According to r2SCAN, NbV₂W₃Mo₆ (#65) has a volume of 15.5 Å³ per atom.